{"compound": "S diffusion along the Σ9 (114)[1-10] symmetric tilt grain boundary in fcc Ir", "method": "r²SCAN", "remark": "this method missed its lab check", "segregation energy from its most stable site in bulk Ir (negative if bound) [eV]": -1.72}